Measurements on the (110) surface of Fe (Im-3m) find a work function of 5 eV (single crystal, (110) face, clean surface). When the (110) surface of bcc Fe [Im-3m] (17.7 Å slab) is calculated with PBE, the work function Φ is 4.8 eV.
When a phosphorus atom occupying an oxygen lattice site (PO) (next to 2 Si and 1 Ti) in orthorhombic TiGeSi2O8 [Immm] (1 in every 24 substituted) is calculated with r²SCAN, the net spin magnetisation per cell is 1 μB and the largest atomic spin magnetic moment is 0.391 μB.
When a manganese atom occupying a titanium lattice site (MnTi) in orthorhombic ZrTi2N3 [Immm] (Mn doping level: 25%) is calculated with LDA, the density of states within about 0.4 eV of the Fermi energy is 0.433 states/eV per atom, the spin polarisation near the Fermi level is 16.80 %, the net spin magnetisation per cell is 4.405 μB and the largest atomic spin magnetic moment is 4.095 μB.
When the (001) surface of tetragonal PbWS4 [I41/a] (11.6 Å slab) is calculated with r²SCAN, the VBM depth below vacuum is 6.3 eV.
When tetragonal Na2Te [I4/mmm] is calculated with PBE, the frequency of the highest optical mode at Γ in the computed cell is 195.6 1/cm.
When tetragonal Cu2BrCl [P-4m2] is calculated with r²SCAN, the computed band gap is 0.9 eV.
We ran PBE on the (110) surface of NiCuSe2S2 [P2/m] (8.7 Å film) and found that its work function Φ is 4.9 eV.
When monoclinic WMo3Se4S2Te2 [Pm] is calculated with optB88-vdW, the mean atomic volume is 22 Å3/atom.
We ran r²SCAN on the (110) surface of orthorhombic MnCoPdNi [Pmm2] (4.2 Å slab) and found that its density of states within about 0.2 eV of the Fermi energy is 0.664 states/eV per atom, its spin polarisation near the Fermi level is -51.03 % and its largest atomic spin magnetic moment is 3.895 μB.
We ran PBEsol on orthorhombic Si2GeO6 [C222] and found that its mean atomic volume is 15 Å3/atom.
We ran PBE on Al substituting for Zn (site 2 of 4) in Cd4Zn4SeTe7 [Pm] (25% Al) and found that its a is 10.66 Å, its unit cell dimension b is 4.587 Å, its unit-cell edge length c is 10.72 Å, its average bond length at the dopant site (4 nearest neighbors) is 2.710 Å and its change in average atomic volume is 2.296 %.
We ran PBE on ScYN2 [C2] and found that its a is 5.787 Å, its unit cell dimension b is 10.02 Å, its unit-cell edge length c is 5.783 Å, its volumetric mass density is 5.108 g/cm³, its mean distance to the closest neighbouring atom is 2.295 Å and its angle β between the conventional lattice vectors a and c is 109.6 °.
We ran SevenNet-0 (machine-learned potential) on orthorhombic HfZrS4 [Cmmm] and found that its mean atomic volume is 23 Å3/atom.
We ran optB88-vdW on As3N5 [Imm2] (remark: doubtful: it includes the strain energy of another functional's geometry) and found that its formation energy per atom is 0.7 eV/atom.
We ran PBEsol on the (10-10) surface of MnBi [P63/mmc] (11.0 Å film) and found that its work function Φ is 4.3 eV.
We ran PBEsol on the (11-20) surface of InAlSb2 [P3m1] (6.7 Å film) and found that its VBM depth below vacuum is 5.0 eV.